First-principles data

At the r2SCAN with semicore states level, an O atom (bonded to 1 Ga and 3 Zn at 1.88 to 2.15 Å) (the lower in coupling of 2 such) in amorphous Ga-Zn oxide (Ga:Zn = 1:2) (defect-free, quenched sample 3) (remark: such values missed their lab check; a learned potential made the glass) shows a ¹⁷O quadrupolar coupling constant C_Q of -2.66 MHz. At the r2SCAN with semicore states level, an O atom (bonded to 3 In and 1 Ga at 1.98 to 2.47 Å) in amorphous In-Ga-Zn-O (In:Ga:Zn = 3:1:1) (defect-free, quenched sample 7) (remark: such values missed their lab check; a learned potential made the glass; the sign means little, as η is near 1) shows a ¹⁷O quadrupolar coupling constant C_Q of 2.06 MHz. At the LAK on r2SCAN geometries level, an O atom (bonded to 1 In and 2 Ga; 1.97 Å from the defect) at interstitial H (charge +1; as a hydroxyl; nearest metals Zn at 2.5 Å, Zn at 2.5 Å, Ga at 2.5 Å, In at 2.7 Å and In at 3.2 Å) in amorphous In-Ga-Zn-O (In:Ga:Zn = 2:1:2) (remark: such values missed their lab check; a learned potential made the glass) shows a ¹⁷O quadrupolar coupling constant C_Q of 3.23 MHz. At the LAK on r2SCAN geometries level, an O atom (bonded to 2 In and 2 Ga; 3.55 Å from the defect) at an O vacancy (charge +2; the missing O was bonded to 1 In, 2 Ga and 1 Zn; nearest metals In at 2.0 Å, Ga at 2.0 Å, Zn at 2.2 Å, Ga at 2.4 Å and Ga at 3.4 Å) in amorphous In-Ga-Zn-O (In:Ga:Zn = 2:3:1) (remark: such values missed their lab check; a learned potential made the glass; includes a lasting rearrangement of the glass) shows a ¹⁷O quadrupolar coupling constant C_Q of 1.83 MHz. At the r2SCAN level, an O atom (bonded to 1 In and 2 Ga; 2.90 Å from the defect) at an O vacancy (charge 0; the missing O was bonded to 2 In, 1 Ga and 1 Zn; nearest metals In at 1.7 Å, Ga at 1.8 Å, In at 2.7 Å, Zn at 2.7 Å and Ga at 3.6 Å) in amorphous In-Ga-Zn-O (In:Ga:Zn = 3:1:2) (remark: such values missed their lab check; a learned potential made the glass) shows a ¹⁷O quadrupolar coupling constant C_Q of 5.29 MHz and an asymmetry parameter η of the electric field gradient tensor of 0.88. According to HSE06 on r2SCAN geometries, an O atom (bonded to 1 In and 3 Zn; 3.35 Å from the defect) at interstitial H (charge +1; as a hydroxyl; nearest metals Zn at 2.4 Å, Zn at 2.4 Å, Zn at 2.5 Å, Zn at 2.6 Å and In at 2.8 Å) in amorphous InZnO_x (In/Zn = 1/2) (remark: such values missed their lab check; a learned potential made the glass; the sign means little, as η is near 1) has a ¹⁷O quadrupolar coupling constant C_Q of -2.24 MHz. According to LAK on r2SCAN geometries, an O atom (bonded to 1 In and 3 Zn at 1.98 to 2.11 Å) in amorphous In-Ga-Zn-O (In:Ga:Zn = 5:1:6) (defect-free, quenched sample 6) (remark: such values missed their lab check; a learned potential made the glass) has a ¹⁷O quadrupolar coupling constant C_Q of -2.95 MHz. At the r2SCAN with semicore states level, an O atom (bonded to 1 In and 2 Ga at 1.86 to 2.15 Å) in amorphous In-Ga-Zn oxide (In:Ga:Zn = 3:2:1) (defect-free, quenched sample 8) (remark: such values missed their lab check; a learned potential made the glass) shows a ¹⁷O quadrupolar coupling constant C_Q of 6.01 MHz. At the r2SCAN with semicore states level, an O atom (bonded to 1 In, 2 Ga and 1 Zn at 1.88 to 2.29 Å) in amorphous In-Ga-Zn oxide (In:Ga:Zn = 1:3:2) (defect-free, quenched sample 6) (remark: such values missed their lab check; a learned potential made the glass) shows a ¹⁷O quadrupolar coupling constant C_Q of 2.73 MHz. At the r2SCAN level, an O atom (bonded to 2 Ga and 1 Zn; 3.48 Å from the defect) at interstitial H (charge -1; as a hydroxyl; nearest metals Zn at 2.4 Å, Ga at 2.5 Å, Ga at 2.6 Å, Zn at 2.6 Å and Ga at 2.9 Å) in amorphous GaZnO_x (Ga/Zn = 1/1) (remark: such values missed their lab check; a learned potential made the glass; metals trap two of the electrons) shows a ¹⁷O quadrupolar coupling constant C_Q of 5.34 MHz and an asymmetry parameter η of the electric field gradient tensor of 0.78. According to LAK on r2SCAN geometries, an O atom (bonded to 4 In; 2.88 Å from the defect) at an O vacancy holding two H (charge 0; as two H on metals; the missing O was bonded to 3 In; nearest metals In at 2.0 Å, In at 2.1 Å, In at 2.2 Å, In at 3.3 Å and Zn at 3.3 Å) in amorphous InZnO_x (In/Zn = 5/1) (remark: such values missed their lab check; a learned potential made the glass) has a ¹⁷O quadrupolar coupling constant C_Q of -3.09 MHz. At the LAK on r2SCAN geometries level, an O atom (bonded to 2 Ga and 1 Zn; 3.90 Å from the defect) at an O vacancy holding one H (charge -1; as H on metal; the missing O was bonded to 2 Ga and 2 Zn; nearest metals Ga at 1.8 Å, Zn at 2.1 Å, Zn at 2.1 Å, Ga at 2.4 Å and Ga at 3.3 Å) in amorphous GaZnO_x (Ga/Zn = 2/1) (remark: such values missed their lab check; a learned potential made the glass; metals trap two of the electrons; includes a lasting rearrangement of the glass) shows a ¹⁷O quadrupolar coupling constant C_Q of 4.55 MHz. At the r2SCAN level, an O atom (bonded to 4 Zn; 3.09 Å from the defect) at an O vacancy holding one H (charge +1; as H on metal; the missing O was bonded to 1 Ga and 3 Zn; nearest metals Ga at 1.7 Å, Zn at 2.0 Å, Zn at 2.3 Å, Zn at 2.4 Å and Zn at 3.4 Å) in amorphous GaZnO_x (Ga/Zn = 1/5) (remark: such values missed their lab check; a learned potential made the glass; the sign means little, as η is near 1) shows a ¹⁷O quadrupolar coupling constant C_Q of -1.33 MHz and an asymmetry parameter η of the electric field gradient tensor of 1. According to r2SCAN with semicore states, an O atom (bonded to 3 In at 2.06 to 2.20 Å) in amorphous InGaO_x (In/Ga = 2/1) (defect-free, quenched sample 4) (remark: such values missed their lab check; a learned potential made the glass) has a ¹⁷O quadrupolar coupling constant C_Q of 4.51 MHz. At the r2SCAN level, an O atom (bonded to 2 In, 1 Ga and 1 Zn; 3.65 Å from the defect) at interstitial H (charge -1; as H on metal; nearest metals Ga at 1.6 Å, In at 2.2 Å, Zn at 2.6 Å, Zn at 2.7 Å and Ga at 3.6 Å) in amorphous In-Ga-Zn-O (In:Ga:Zn = 1:1:2) (remark: such values missed their lab check; a learned potential made the glass; usually not the lowest form at this charge; includes a lasting rearrangement of the glass) shows a ¹⁷O quadrupolar coupling constant C_Q of 2.84 MHz and an asymmetry parameter η of the electric field gradient tensor of 0.58. At the LAK on r2SCAN geometries level, an O atom (bonded to 1 Ga and 3 Zn at 1.88 to 2.11 Å) in amorphous In-Ga-Zn-O (In:Ga:Zn = 1:2:1) (defect-free, quenched sample 6) (remark: such values missed their lab check; a learned potential made the glass) shows a ¹⁷O quadrupolar coupling constant C_Q of 4.71 MHz.